## amorphous Al0.4O0.6, Cl_i, mean over sites
hybrid DFT (HSE06) results
remark: this method failed its lab check; a learned potential made the glass
(1+/0) CTL above the VBM: 1.91 eV
(1+/0) CTL below the CBM: 3.55 eV
(0/1-) CTL above the VBM: 1.26 eV
(0/1-) CTL below the CBM: 4.21 eV
(1+/1-) CTL above the VBM: 1.58 eV
(1+/1-) CTL below the CBM: 3.88 eV

## amorphous Si0.3636N0.1818O0.4545, H_N, mean over sites
hybrid DFT (HSE06) results
remark: this method failed its lab check in oxides; a learned potential made the glass; HSE06 spreads holes too much in silica
(2+/1+) CTL above the VBM: 2.11 eV
(2+/1+) CTL below the CBM: 3.35 eV
(1+/0) CTL above the VBM: 1.63 eV
(1+/0) CTL below the CBM: 3.83 eV
(2+/0) CTL above the VBM: 1.87 eV
(2+/0) CTL below the CBM: 3.59 eV